tetragonal HZO [#113], (001) facet, 12.9 Å film / PBEsol / conduction band minimum below the vacuum level: 2.1 eV
monoclinic Al2As3Ga [#12], Be incorporated on the Al sublattice, 1 in 10 / PBEsol / average DOS within approximately ±0.4 eV of the Fermi level: 0.434 states/eV per atom
fcc copper, (111) facet, 12.6 Å film / PW91 (remark: doubtful: it includes the strain energy of another functional's geometry) / specific surface energy: 1.3 J/m2; vs experiment: Cu (Fm-3m): mean surface energy = 1.65 J/m² (solid-vapour)
Janus SSeSn [#156], atomically thin sheet, 4 layers / HSE06@PBE / calculated lowest direct bandgap: 1.491 eV
monoclinic AsB3N2 [#12], (100) facet, 16.2 Å film / PBE / E_vac − E_F: 4.8 eV
CrB-type VB [Cmcm], (001) surface, 10.4 Å film / PBEsol / average DOS within approximately ±0.2 eV of the Fermi level: 0.478 states/eV per atom
orthorhombic BrCsI5RbSi [#44], (010) facet, 4.0 Å film / MS2 / calculated band gap: 1.5 eV
tetragonal AgAs2NiSr [#119], (100) facet, 8.5 Å film / PBE / E_vac − E_F: 3.8 eV
Sr2ZrTiO6 [P4/mmm] / PBEsol / V/N: 13 Å³/atom
Cu2SiO4 [I41/amd] / r²SCAN / maximum local spin moment: 0.675 μ_B
ZrNbN2 [P-3m1] / PBE / lattice constant a: 3.081 Å / unit-cell parameter c: 11.08 Å
D023-ZrGa3 [I4/mmm] / PBE / V/N: 17 Å³/atom
orthorhombic GaIn4P5 [#44], (100) facet, 4.1 Å film / PBE (remark: doubtful: it includes the strain energy of another functional's geometry) / specific surface energy: 0.5 J/m2
orthorhombic CsP2S6Tl [#44], (100) facet, 7.1 Å film / PET-OMat-S (machine-learned potential) / specific surface energy: 0.1 J/m2
tetragonal As3KZn4 [#123], neutral K vacancy, 32-atom cell, from the pure elements / PBEsol / formation enthalpy: 1.9 eV
tetragonal Al6CoRhRu4 [#99] / r²SCAN+rVV10 / average DOS within approximately ±0.4 eV of the Fermi level: 0.487 states/eV per atom
Mg2S5Sb2Se, atomically thin sheet / PBE+D3 (remark: doubtful) / conduction band minimum below the vacuum level: 5.0 eV
diiridium phosphide, slab cut parallel to the (111) plane, about 10 Å thick, with Ru for the outermost Ir / PBE / E_vac − E_F: 4.6 eV
monoclinic Mo2S3Te [#8], atomically thin sheet, 1 layer / LDA / harmonic average of the effective mass of holes over crystal directions: 1.806 mₑ
rhombohedral AgAu [#166], (10-10) facet, 6.8 Å film / PBEsol / E_vac − E_F: 4.7 eV
CdZnO2 [Pmm2], neutral Cd vacancy, under +1% of biaxial strain in the (100) plane (on the ordered crystal's own axes), 32-atom cell, from the pure elements / r²SCAN (remark: doubtful: it includes the strain energy of another functional's geometry) / formation enthalpy: 5.2 eV
trigonal N6Nb3TaV2 [#156] / PBE / E_f: -1.1 eV/atom
alpha-germanium selenide, atomically thin sheet, 2 layers / rev-vdW-DF2 / average electron effective mass: 0.17 mₑ
bcc niobium, neutral interstitial C atom, 32-atom cell / PBE / average DOS within approximately ±0.4 eV of the Fermi level: 1.127 states/eV per atom
PtCoOSe [R3m] / PBE (remark: doubtful: it includes the strain energy of another functional's geometry) / E_f: -0.2 eV/atom
MgO [Fm-3m], (001) surface, 10.5 Å film / PW91 / conduction band minimum below the vacuum level: 1.7 eV; vs experiment: MgO (Fm-3m): electron affinity = 1 eV
MgSiO3, (100) film, about 10 Å thick (on the ordered crystal's own axes), with Sn for the outermost Si / HSE06@PBE / conduction band minimum below the vacuum level: 3.6 eV
TiZr2N3 [P-3m1], neutral B interstitial, 24-atom cell / optB88-vdW / average DOS within approximately ±0.4 eV of the Fermi level: 0.372 states/eV per atom
sodium sulphate-V, (010) facet, 7.3 Å film / PET-MAD-S 1.6 (machine-learned potential) / specific surface energy: 0.5 J/m2
rhombohedral chromium silicon telluride [#148] / rev-vdW-DF2 / lattice constant a: 6.813 Å / unit-cell parameter c: 20.41 Å / theoretical density: 5.620 g/cm^3 / nearest-neighbor distance averaged over all atoms: 2.540 Å / average layer spacing d_avg: 6.805 Å; vs experiment: a = 6.758 Å (hexagonal), density = 5.621 g/cm³ (hexagonal, calculated from X-ray cell)
tetragonal CoRuTaTi [#99], (110) facet, 6.5 Å film / PBE / specific surface energy: 2.1 J/m2
monoclinic CdCl4Mg [#12], atomically thin sheet, 2 layers / HSE06@PBE / IP: 8.8 eV